HSE06-D3(BJ)//r2SCAN+rVV10 gives the reaction SiMe3(NMe2) → SiMe3* + NMe2* (dissociative adsorption) on bare α-quartz SiO2(0001), closed by siloxane bridges (1.44 nm² cell) (remark: not checked against measurements) an adsorption energy of the reactant before it reacts (negative values mean binding) of -0.60 eV. RPBE//r2SCAN+rVV10 predicts that the etch step (*Si)2GeCl2 + HCl(g) → (*Si)GeCl3 + *SiH (HCl breaking the Ge-Si back bond; once the site has reacted with 1 Cl2) on Si₀.₅Ge₀.₅(100)-(2×1) with one Cl per dimer atom (at a site where one Ge atom starts bonded to Cl at 2.14, Cl at 2.24, Si at 2.37, Si at 2.46 Å, 1.22 nm² cell) (remark: not checked against measurements; includes the strain of a crowded layer; one random arrangement of the alloy) has a ΔE_ads before reaction (negative if bound) of 0.07 eV and a reaction energy from the separated reactants to the product of -0.12 eV. r2SCAN+rVV10 predicts that the etch step (*Si)GeF3 + H2O(g) → *SiH + GeF3(OH)(g) (H2O breaking the last Ge-Si back bond) on Si(111):H (1 H per top Si) (1.15 nm² cell) (remark: not checked against measurements) has a ΔE_ads prior to reaction (< 0 when bound) of -0.37 eV, a relative energy of the separated products (separated reactants = 0) of 0.51 eV, a ΔE_rxn from isolated reactants to adsorbed products (before desorption) of 0.24 eV and a desorption energy E_des of the volatile product of 0.26 eV.